| Crystal | Symmetry | System | Method | Remark | Result |
|---|---|---|---|---|---|
| LaCuSnS3 | P21/m | +2% biaxial strain in the (001) plane | vdW-DF-cx | - | strain energy 3.081 meV atom⁻¹; average of the two in-plane principal stresses (tension taken as positive) 1.020 GPa |
| orthorhombic Sr3BaSbBr5 | Imm2, no. 44 | -2.4% (010) biaxial strain, out-of-plane dimension fixed | BEEF-vdW | - | strain energy 8.000 meV atom⁻¹; average of the two in-plane principal stresses (tension taken as positive) -1.399 GPa |
| trigonal MgKPCl6 | P312, no. 149 | (10-10) in-plane biaxial strain of +2.4% | r²SCAN | - | strain energy 2.199 meV atom⁻¹; average of the two in-plane principal stresses (tension taken as positive) 0.525 GPa |
| tetragonal Zn4CsP3 | P4/mmm, no. 123 | under uniaxial strain of +1.2% in the [001] direction | GGA-PBEsol | - | strain energy 0.329 meV atom⁻¹; longitudinal stress in uniaxial tension (+) or compression (−) 0.605 GPa |
| monoclinic Y2H2SeS3 | Pm, no. 6 | under uniaxial strain of -0.75% in the [010] direction | rVV10 | - | strain energy 0.281 meV atom⁻¹; longitudinal stress in uniaxial tension (+) or compression (−) -0.543 GPa |
| orthorhombic SnGe2Si5 | Pmm2, no. 25 | (100) in-plane biaxial strain of -3.6% | PET-OMat-S (machine-learned potential) | - | strain energy 29.81 meV atom⁻¹; average of the two in-plane principal stresses (tension taken as positive) -5.837 GPa |
| tetragonal HgNa2O2 | I4/mmm, no. 139 | under uniaxial strain of -1.5% in the [100] direction | PET-OMAD-S+D3(BJ) (machine-learned potential) | - | strain energy 0.752 meV atom⁻¹; longitudinal stress in uniaxial tension (+) or compression (−) -1.116 GPa |
| monoclinic InAgTe2O8 | C2/m, no. 12 | (001) in-plane biaxial strain of +1.5% | GGA-PBEsol | doubtful: it relaxed to a cell whose proportions differ from the given one's by over 8% | strain energy 1.573 meV atom⁻¹; average of the two in-plane principal stresses (tension taken as positive) 1.054 GPa |
| trigonal AlGaInAs3 | P3m1, no. 156 | under uniaxial strain of +3% in the [0001] direction | PET-MAD-S 1.6+D3(BJ) (machine-learned potential) | - | strain energy 7.723 meV atom⁻¹; longitudinal stress in uniaxial tension (+) or compression (−) 3.435 GPa |
| tetragonal Zn4HgTe5 | I-4m2, no. 119 | [100]–[001] shear strain: +2.4% | Stillinger-Weber (force field) | - | strain energy 1.096 meV atom⁻¹; shearing stress (τ) 0.509 GPa |
| monoclinic In2Sc2YN5 | Cm, no. 8 | (001) in-plane biaxial strain of +4.5% | GGA-PBEsol | - | strain energy 46.46 meV atom⁻¹; average of the two in-plane principal stresses (tension taken as positive) 11.56 GPa |
| monoclinic AsTe2 | C2/m, no. 12 | [001]–[010] shear strain: +1.5% | HSE | - | strain energy -0.022 meV atom⁻¹; shearing stress (τ) 0.057 GPa |
| trigonal Ti6O | P-31m, no. 162 | +3.6% [0001] uniaxial strain, lateral dimensions fixed | GFN1-xTB (tight binding) | - | strain energy 16.91 meV atom⁻¹; longitudinal stress in uniaxial tension (+) or compression (−) 7.872 GPa |
| hexagonal gallium(III) phosphide | - | (11-20) in-plane biaxial strain of +3% | GFN1-xTB (tight binding) | - | strain energy 17.38 meV atom⁻¹; average of the two in-plane principal stresses (tension taken as positive) 3.974 GPa |
| CsNaPdH2 | I4mm | +1.5% biaxial strain in the (001) plane | r2SCAN+D3(BJ)-ATM | - | strain energy 1.193 meV atom⁻¹; average of the two in-plane principal stresses (tension taken as positive) 0.569 GPa |
| trigonal GaGeP | P3m1, no. 156 | [0001]–[11-20] shear strain: +1.5% | Hartree-Fock+SOC | - | strain energy 0.956 meV atom⁻¹; shearing stress (τ) 0.921 GPa |
| CdHg2ZnS4 | Cm | -1.5% uniaxial strain along [100] | PET-OMat-S (machine-learned potential) | - | strain energy 1.247 meV atom⁻¹; longitudinal stress in uniaxial tension (+) or compression (−) -1.061 GPa |
| orthorhombic AgMgCsS2 | Cmme, no. 67 | +3% (010) biaxial strain, out-of-plane dimension fixed | r²SCAN | - | strain energy 8.448 meV atom⁻¹; average of the two in-plane principal stresses (tension taken as positive) 1.518 GPa |
| monoclinic PtSnS2Te2 | P2/m, no. 10 | -3.6% [100] uniaxial strain, lateral dimensions fixed | r2SCAN+D3(BJ) | - | strain energy 3.184 meV atom⁻¹; longitudinal stress in uniaxial tension (+) or compression (−) -1.105 GPa |
| monoclinic Hg2Zn3CdS5Se | Cm, no. 8 | +3.6% (001) biaxial strain, out-of-plane dimension fixed | GGA-PBEsol | - | strain energy 25.51 meV atom⁻¹; average of the two in-plane principal stresses (tension taken as positive) 4.675 GPa |
| monoclinic iodine dioxide fluoride (IO2F) | Cc, no. 9 | (010) in-plane biaxial strain of +2% | rVV10 | - | strain energy 1.766 meV atom⁻¹; average of the two in-plane principal stresses (tension taken as positive) 0.851 GPa |
| orthorhombic AlInPSb | Pmm2, no. 25 | (001) in-plane biaxial strain of -2% | LDA | - | strain energy 6.142 meV atom⁻¹; average of the two in-plane principal stresses (tension taken as positive) -1.903 GPa |
| wurtzite ZnTe | P63mc | +2.25% shear strain between [0001] and [1-100] | BEEF-vdW | - | strain energy 0.828 meV atom⁻¹; shearing stress (τ) 0.389 GPa |
| tetragonal TiGeO4 | I-4m2, no. 119 | (110) in-plane biaxial strain of -1.2% | GGA-PBEsol | - | strain energy 2.535 meV atom⁻¹; average of the two in-plane principal stresses (tension taken as positive) -3.084 GPa |
| tetragonal CuNaC2 | P4/mmm, no. 123 | +2% (110) biaxial strain, out-of-plane dimension fixed | r2SCAN+D4 | - | strain energy 10.06 meV atom⁻¹; average of the two in-plane principal stresses (tension taken as positive) 4.532 GPa |
| Cs2LiAuF6 | I4/mmm | +2.25% shear strain between [110] and [001] | MACE-MPA-0 (machine-learned potential) | - | strain energy 0.346 meV atom⁻¹; shearing stress (τ) 0.257 GPa |
| trigonal SbS | P-3m1, no. 164 | [11-20]–[0001] shear strain: +2.25% | PET-OMat-S+D3(BJ) (machine-learned potential) | - | strain energy 0.804 meV atom⁻¹; shearing stress (τ) 0.449 GPa |
| Li2Ba2ZrS5 | C2/m | +1% biaxial strain in the (001) plane, other dimensions held | GGA-PBEsol | - | strain energy 1.795 meV atom⁻¹; average of the two in-plane principal stresses (tension taken as positive) 1.246 GPa |
| monoclinic AlGa2InSb2As2 | Cm, no. 8 | -3% [001] uniaxial strain, lateral dimensions fixed | SevenNet-0 (machine-learned potential) | - | strain energy 6.042 meV atom⁻¹; longitudinal stress in uniaxial tension (+) or compression (−) -2.308 GPa |
| cubic Pb2CsFrF6 | Fm-3m, no. 225 | (111) in-plane biaxial strain of -0.8% | r²SCAN | - | strain energy 0.460 meV atom⁻¹; average of the two in-plane principal stresses (tension taken as positive) -0.404 GPa |
| orthorhombic GaAl3P2As2 | Amm2, no. 38 | under uniaxial strain of -1.6% in the [100] direction | r2SCAN+D3(BJ) | - | strain energy 2.297 meV atom⁻¹; longitudinal stress in uniaxial tension (+) or compression (−) -2.169 GPa |
| cubic AlLiCs2Cl6 | Fm-3m, no. 225 | (111) in-plane biaxial strain of +2.25% | GGA-PBEsol | - | strain energy 4.055 meV atom⁻¹; average of the two in-plane principal stresses (tension taken as positive) 1.102 GPa |